Calculated properties

[HSE06 + one-dimensional multiphonon theory] baddeleyite-type HfO2, N_i-H_i, spin-polarized, total moment 0 μB at charge state +2 and 1 μB at charge state +1, not the lowest-energy structure but a metastable one at charge state +2 (remark: one charge is never the lowest (negative U); one vibration describes it poorly; from an extrapolated curve; other routes probably dominate; such values missed their lab check badly, and real capture can be far faster): direct NMP electron capture cross section, 300 K, charge state +2 = 5e-16 cm², direct NMP electron capture cross section, 150 K, charge state +2 = 5.4e-16 cm², direct NMP electron capture cross section, 450 K, charge state +2 = 5.4e-16 cm², Cn (300 K, direct multiphonon capture, defect charge q = +2 before capture) = 4.7e-09 cm³/s, local Arrhenius activation energy of the electron-capture cross-section σn at about 300 K, trap charge +2 before capture = 0.01 eV